{"compound": "Pd6LaSi3", "space_group": "P21/m", "method": "r2SCAN", "formation energy from the elements [eV per atom]": -0.70}
{"compound": "MgC2", "space_group": "P42/mnm", "method": "r2SCAN", "G-modulus [GPa]": 29, "tensile modulus [GPa]": 78}
{"compound": "GaSc2B2", "space_group": "Pmma", "method": "r2SCAN", "formation energy from the elements [eV per atom]": -0.78}
{"compound": "NbMn4Si2", "space_group": "P42/mnm", "method": "r2SCAN", "formation energy from the elements [eV per atom]": -0.28}
{"compound": "Ga4BaC5", "space_group": "P21/m", "method": "r2SCAN+rVV10", "ρ_calc [g/cc]": 4.94, "E_compound − E_competing phases [meV per atom]": 69, "crystal binding energy relative to isolated atoms [eV per atom]": 5.48, "electronic DOS g(E_F) [per eV per atom]": 0.17}
{"compound": "Pd2Fe", "space_group": "I4/mmm", "method": "r2SCAN", "incompressibility [GPa]": 178}
{"compound": "AgMgAc2SbAs2", "space_group": "R3m", "method": "r2SCAN+rVV10", "V/N [A^3/atom]": 28.9}
{"compound": "TaTi5C5", "space_group": "C2/m", "system": "(20-1) surface plane", "method": "r2SCAN", "surface formation energy [J m-2]": 2.05}